Pd4Cu3Al2 [P-3m1]
functional: r2SCAN
Fermi velocity (RMS average): 9.92 10⁵ m/s
plasma frequency for light polarized along a: 6.77 eV
ωp (E ∥ b): 6.77 eV
ωp (E ∥ c): 3.94 eV

La6WO12 [R-3]
functional: r2SCAN
maximum directional lattice thermal conductivity at 300 K from the Boltzmann transport equation with r2SCAN: 4.44 W/mK

ilmenite-type LiAsO3 [R-3], temperature: 300, carriers: electrons, doping: 19
functional: strained cells' stresses (r2SCAN+rVV10)
P-wave modulus (AMSET input): 189 GPa

full-Heusler Co2VGa
functional: r2SCAN
B0: 212 GPa

Sn2O3 [P2_1/c]
functional: HSE06
calculated minimum direct energy gap: 2.65 eV
calculated band gap with SOC: 2.62 eV
density ρ: 6.18 g/cm^3
formation energy ΔEcp relative to the most competing phases: 10 meV per atom

Y2O2(O2) [C2/m]
functional: HSE06
total magnetic moment per atom: 0.0 μB/atom

Zn2GeSiN4 [Pmn2_1]
functional: r2SCAN
shear modulus of elasticity: 111 GPa
modulus of elasticity: 282 GPa

BiGaO3 [Pcca]
functional: r2SCAN
density ρ: 7.77 g/cm^3
formation energy ΔEcp relative to the most competing phases: 16 meV per atom
crystal binding energy relative to isolated atoms: 4.38 eV atom⁻¹

MgHg3Te4 [P-43m]
functional: HSEsol
total magnetic moment per atom: 0.0 μB/atom

Ga4GeSb2S [I-42m]
functional: perturbation theory (r2SCAN)
optical dielectric constant (AMSET input): 14.0

(401)-oriented Ti5Sn2 surface [C2/m]
functional: r2SCAN
γ_surf: 1.6 J/m²

ScAlN2 [Pmc2_1]
functional: HSE06
calculated minimum direct energy gap: 4.30 eV
density ρ: 3.43 g/cm^3
formation energy ΔEcp relative to the most competing phases: 195 meV per atom